First-principles data

We ran DFT (PBEsol) on a (1 0 0)-oriented surface of monoclinic CaFeO2Cl (C2/m) (9.4 Å thick film) (remark: not the ground state) and found that its work function is 5.01 eV.

We ran SG4 on a (001) film of Ca2PtAs2 (about 10 Å thick (on the ordered crystal's own axes), with Sb for the outermost As) and found that its work function is 4.51 eV.

We ran DFT (r2SCAN) on a (010) thin film of Y3Si (thickness ≈ 14 Å, La substituted for the outermost Y) and found that its work function is 2.54 eV.

When substitutional titanium on the vanadium site (Ti_{V}) in a sheet of VSe5 (1 of 6 replaced) is calculated with r2SCAN+D3(BJ) (remark: doubtful), the work function is 4.60 eV.

When the (001) surface of SrCaAg (C2/m) (7.2 Å film) is calculated with DFT (r2SCAN), the work function is 2.78 eV.

When a sheet of Nb4GeSe8 (C2/m) (2 layers) is calculated with hybrid DFT (HSE06), the work function is 5.72 eV.

We ran DFT-LDA on a (1 1 1)-oriented surface of cubic Rb2TaCl6 (Fm-3m) (23.0 Å thick film) (remark: doubtful) and found that its work function is 3.62 eV.

When a (100) thin film of Pd4Au4Bi (thickness t ≈ 9 Å (ordered-cell indices), Li substitution at the outermost Au sites) is calculated with HISS, the work function is 3.93 eV.

When a (1 0 0)-oriented surface of tetragonal ScPd2In7 (I4/mmm) (4.5 Å thick film) is calculated with DFT (r2SCAN), the work function is 4.27 eV.

We ran BEEF-vdW on a (1 0 0)-oriented surface of tetragonal Y4Ga2O (I4/mmm) (4.5 Å thick film) (remark: doubtful: the cells may differ in a second way, such as a distortion that only some of them made, so their differences needn't come from the stated change) and found that its work function is 2.88 eV.

We ran hybrid DFT (HSE06) on the (100) surface of Sr2Ag2In (C2/c) (10.3 Å film) and found that its work function is 2.50 eV.

When the (110) surface of Hf2ZrC3 (I4/mmm) (9.3 Å film) is calculated with DFT (PBEsol), the work function is 4.07 eV.

When a (0 0 1)-oriented surface of monoclinic Ni6AuZn5 (P2/m) (12.5 Å thick film) is calculated with hybrid DFT (HSE06) (remark: doubtful: the cells may differ in a second way, such as a distortion that only some of them made, so their differences needn't come from the stated change), the work function is 4.54 eV.

When an ultrathin sheet of tetragonal MnFeS2 (P-4m2) (1L) is calculated with r2SCAN+SOC (remark: doubtful), the work function is 5.34 eV.

When the (010) surface of Hf2TaNbO8 (Cmm2) (10.2 Å film) is calculated with HSE12s (remark: doubtful: a label or description may not fit the structure that was computed), the work function is 3.40 eV.

When a (0 0 1)-oriented surface of cubic BaNiSn (P213) (3.4 Å thick film) is calculated with DFT (PBEsol), the work function is 3.33 eV.